Simulation summary

At the r2SCAN+rVV10 level, a gain peak (mostly the antisymmetric deformation of CH3 bonded to Si) in the infrared difference spectrum (after less before, reacting groups only, field normal to the surface, 20 cm-1 line width) of the step O-H* + SiMe2(NMe2)2 → O-SiMe2(NMe2)* + HNMe2 on α-cristobalite SiO2(101) with 4.9 single silanols per nm² (1.6 nm² cell) (remark: such values missed their lab check in r2SCAN+rVV10; the product may have lower forms) shows a harmonic vibrational frequency of 1449 cm-1.
According to DFT-PBEsol, the band of the N-H stretch of NH bonded to Hf and Si (one mode per cell) at the reacting site after the step N-H* + HfCl4 → N-HfCl3* + HCl on Si(100)-(2×1), with one NH2 and one H on each dimer, and every NH2 on the same side of the row (1.2 nm² cell) (remark: the product may have lower forms) has a harmonic vibrational frequency of 3315 cm-1.
According to rev-vdW-DF2, the band of the bend of CH bonded to two C and Hf (mixed with the C-C stretch of CH bonded to two C and Hf; the highest in wavenumber of 5 such; 2 modes per cell) at the reacting site after the step N-H* + HfCp(NMe2)3 → N-Hf(C5H5)(NMe2)2* + HNMe2 on β-Si3N4(0001) with surface densities of 6.0 nm⁻² for NH2 and 6.0 nm⁻² for NH (slab model with a cell area of 1.5 nm²) (remark: such values missed their lab check in r2SCAN+rVV10; the product may have lower forms) has an intensity-weighted band center in the harmonic approximation of 1425 cm-1.